DFT results

## electron-impact fragmentation of CoBr(CO)2 gas into the cation Co(CO)2⁺ and the atomic anion Br⁻
B2GP-PLYP-D3(BJ)//ωB97X-D3(BJ) results
remark: not checked against measurements
reaction threshold energy from thermochemistry at 0 K: 6.98 eV

## gas-phase ion-pair formation e⁻ + Ti(NMe2)2(OH) → Ti(NMe2)2⁺ + OH⁻ + e⁻
r2SCAN-D4//ωB97X-D3(BJ) results
remark: not checked against measurements
reaction threshold energy from thermochemistry at 0 K: 9.33 eV

## electron-impact fragmentation of GeH3Cl gas into the cation GeH2Cl⁺ and the atomic anion H⁻
ωB97M-V//ωB97X-D3(BJ) results
remark: not checked against measurements
reaction threshold energy from thermochemistry at 0 K: 10.66 eV

## gas-phase DEA reaction SiFI + e⁻ → SiI + F⁻
ωB97M-V//ωB97X-D3(BJ) results
remark: not checked against measurements
reaction threshold energy from thermochemistry at 0 K: 2.88 eV

## gas-phase dissociative ionization e⁻ + ZrCpCl → ZrCl⁺ + Cp + 2 e⁻
CCSD(T)//ωB97X-D3(BJ) results
remark: not checked against measurements
reaction threshold energy from thermochemistry at 0 K: 11.69 eV

## gas-phase ion-pair formation e⁻ + PCl2(OtBu) → PCl2⁻ + OtBu⁺ (rearranged) + e⁻
ωB97M-V//ωB97X-D3(BJ) results
remark: not checked against measurements
reaction threshold energy from thermochemistry at 0 K: 7.93 eV

## OH⁻ formation from gaseous MoO2(OH)2 by electron-induced ion-pair dissociation, leaving MoO2(OH)⁺
ωB97M-V//ωB97X-D3(BJ) results
remark: not checked against measurements
reaction threshold energy from thermochemistry at 0 K: 11.87 eV

## BCl3⁻ + AsH3 channel of dissociative attachment to BCl3(AsH3) in the gas phase
B2GP-PLYP-D3(BJ)//ωB97X-D3(BJ) results
remark: not checked against measurements
reaction threshold energy from thermochemistry at 0 K: -0.46 eV